Simulation summary

We ran PBEsol on the A15 IrMo3 (110) surface and found that its work function is 4.39 eV.

When the α-ThSi2-type LaSi2 (001) surface (I41/amd, no. 141) is calculated with r²SCAN, the work function is 4.65 eV.

When the Hg3Li (0001) surface (P63/mmc, no. 194) is calculated with r²SCAN, the work function is 3.88 eV.

When the SnNiMg4 (010) surface (Immm, no. 71) (non-spin-polarized) is calculated with r²SCAN, the work function is 3.63 eV.

We ran r²SCAN on the Ga9Ag2Ca3 (021) surface (Pmmn, no. 59) and found that its work function is 3.80 eV.

When the GaPbO2 (01-15) surface (R-3m, no. 166) is calculated with r²SCAN, the work function is 3.51 eV.

When the NbTi2O5 (110) surface (C2/m, no. 12) is calculated with r²SCAN, the work function is 3.56 eV.

When the NiLaSb2 (100) surface (P4/nmm, no. 129) (non-spin-polarized) is calculated with r2SCAN+rVV10, the work function is 3.80 eV.

We ran r²SCAN on the Os4Co3 (01-15) surface (R-3m, no. 166) and found that its work function is 4.67 eV.

We ran r2SCAN+rVV10 on the (114) surface of Ca3Au2Bi2 (Immm) and found that its work function is 3.82 eV.

We ran r²SCAN on the Rh3Dy2Si5 (111) surface (C2/c, no. 15) and found that its work function is 4.13 eV.

We ran r²SCAN on the HgAg2Ca6 (110) surface (Immm, no. 71) and found that its work function is 3.02 eV.